DFT results

formula	space group	case	functional	energy of the cheapest swap of As and Sn [eV]
AsBe2P3Sn2	C2, #5	elements: As and Sn	DFT-r2SCAN	2.16